Calculated properties

Crystal  Symmetry  System  Method  Calculated band gap Eg [eV]
HfAl2SrO6  #123  at 2 GPa  DFT (PBEsol)  2.16